DFT results

With MACE-MPA-0 (machine-learned potential), we obtain for Cu3Ag in Pmmn a lowest optical phonon at the zone centre (negative if imaginary) of 77.42 cm⁻¹.